adsorbed HBr on a hydroxylated monoclinic ZrO2(-111) slab with 2.3 terminal OH, 2.3 bridging OH and 2.3 H2O per square nanometre (coverage 0.75 per nm², intact) was studied in r2SCAN+rVV10 (remark: at best metastable, as a reacted form is lower in r2SCAN+rVV10), where its q_ads (Bader, net) equals 0.04 e and its vacuum level shift upon adsorption equals -0.23 eV.
The reaction In-O + H2 → In-H + H-O of one molecule with one In-O bond in amorphous phase of InGaZnO4 (at one 2.26 Å bond picked as typical, with the attacked In bonded to 6 O, and the leaving O to 2 Zn and 2 In at angles of 90°, 99° and 132° to the bond, at the transition state) was studied in r2SCAN+rVV10 (remark: a learned potential made the glass; reducing the cations instead may be far more favourable), where its imaginary normal-mode frequency with the remainder of the glass matrix immobilized equals 589 cm⁻¹, its distance between the attacked In and the leaving O equals 2.80 Å, its In···H separation of the attacked centre and the guest molecule's attacking atom equals 2.07 Å, its distance of the transferred hydrogen from the incoming molecule's attacking hydrogen equals 0.89 Å and its leaving O–transferred H separation equals 1.34 Å.
Within HSE06 hybrid DFT, the (C_O + Y_Hf) complex in o-hafnium oxide (space group Pca2_1, #29) (in its lowest form at each charge) (remark: its two charges lie on unlike sites or axes; not checked against measurements) is found to have a (+/0) defect level above the top of the valence band of 3.28 eV, a pressure coefficient of ε(+1/0) − EV of -6 meV/GPa and a pressure coefficient of the depth of the (+1/0) charge transition level below the conduction band edge of 15 meV/GPa.
a 6-layer stack of BN in Ab Bc Ca Bc Ca Ab stacking (sites lettered from the bottom, anions in capitals) was studied in DFT-LDA (remark: not checked against measurements), where its lattice constant set equal to that of the freestanding monolayer equals 2.489 Å, its potential step ΔV (upper minus lower vacuum) equals 446.1 mV and its P_2D (out of plane, positive upward) equals 3.95 pC/m.
Within r2SCAN-D4/SMD//B3LYP-D4, the aqueous cleavage of the Si-O bond of Si(OH)3-OSO2OH (a cluster model of SiO2 in sulfuric acid) by OH⁻ with N(CH3)4⁺ (3 further explicit waters, etchant at 1 mol/L, its parts already together, associative path) (remark: this method missed its lab check; the change with temperature is unreliable; rough, as its top isn't a saddle) is found to have a log10 of the pseudo-first-order Eyring rate constant per bond in s⁻¹ at 80 °C and 1 mol/L preassociated etchant of 6.3.
Within rev-vdW-DF2, SiH2I2 adsorbed on Si-terminated CoSi2(111) precovered with 2.7 Me-amd per nm² (1.49 nm² cell, Me-amd: N,N'-dimethylacetamidinate) (remark: the layer has a lower arrangement that the search missed) is found to have a d_max(I-Si) within the adsorbate of 2.52 Å and a Si-H bond length of the adsorbed species of 1.50 Å.
P on Si's site in ZrSiO4 (space group I41/amd) (charge -2, spin 1/2, about C1 symmetry) was studied in PBEsol on HSE06 geometries (remark: this charge is never the stable one), where its total spin-up minus spin-down population of the O atoms equals 0.37 electrons, its total spin-up minus spin-down population of the P atoms equals 0.42 electrons, its total spin-up minus spin-down population of the Si atoms equals 0.04 electrons and its total spin-up minus spin-down population of the Zr atoms equals 0.17 electrons.
CH3N(CH2)CH3 adsorbed on Al-terminated NiAl(100) was studied in rev-vdW-DF2 (remark: this method missed its lab check), where its ΔEf (vs. CH4(g), NH3(g), H2(g)) equals 1.25 eV.
Within rev-vdW-DF2 on r2SCAN+rVV10 geometries, one Na atom adsorbed on a freestanding 1H-MoS2 monolayer bearing one upper-surface V_S, at 6% biaxial tension (remark: the same calculation in r2SCAN+rVV10 missed its lab check) is found to have a −ΔE_ads at the most stable site, relative to the free atom of 2.54 eV, a saddle-point energy for passing through, measured from the free-atom limit of 0.96 eV, an energy of the most strongly bound site measured from the adatom state on the pristine sheet of -0.51 eV and a transition-state energy for passing through the sheet, relative to an adatom on the pristine sheet of 2.99 eV.
Within LAK on r2SCAN geometries, an O atom (bonded to 2 In and 2 Zn; 3.05 Å from the defect) (the higher in coupling of 2 such) at an O vacancy holding one H (charge -1; as H on metal; the missing O was bonded to 1 In, 1 Ga and 2 Zn; nearest metals Ga at 1.9 Å, Zn at 2.1 Å, In at 2.4 Å, Zn at 2.6 Å and In at 3.3 Å) in amorphous 1:1:4 indium-gallium-zinc oxide (remark: such values missed their lab check; a learned potential made the glass; it may ionize in a larger cell; metals trap two of the electrons, and in HSE06 such forms are almost never as stable as charge +1) is found to have a ¹⁷O quadrupole coupling constant (C_Q) of 2.25 MHz.
the reaction Al(N(CH3)2)3I* → Al(N(CH3)2)2I* + N(CH3)2* on Al/Cu-terminated η2-CuAl(001) (axes b < c < a) was studied in harmonic transition-state theory on optB88-vdW//rev-vdW-DF2 (remark: the same calculation in rev-vdW-DF2 missed its lab check on barriers; DFT didn't follow the whole path), where its log10 of the forward rate constant in s⁻¹ at 200 °C equals 5.2, its log10 of the forward rate constant in s⁻¹ at 300 °C equals 6.6, its log10 of the forward rate constant in s⁻¹ at 400 °C equals 7.6 and its log₁₀(k_−1/s⁻¹), reverse step, per site with θ = 1 for each reacting adsorbate, T = 300 °C equals 2.4.
The band of the symmetric Hf-O stretch of O bonded to Hf and Si (mixed with the Si-O stretch of O bonded to Hf and Si; one mode per cell) at the reacting site after the step O-H* + O-HfCl3* → (O)2HfCl2* + HCl (earlier: HfCl4 binds at O-H and loses Cl as HCl) on Si(100)-(2×1), with one OH and one H on each dimer, and every OH on the same side of the row (1.2 nm² cell) was studied in rev-vdW-DF2 (remark: the product may have lower forms), where its wave number (harmonic) equals 512 cm⁻¹.